Computed values

According to PBEsol, ErNiAs [F4̄3m] has a lowest Γ-point phonon frequency excluding acoustic modes (imaginary reported as negative) of 164.3 1/cm.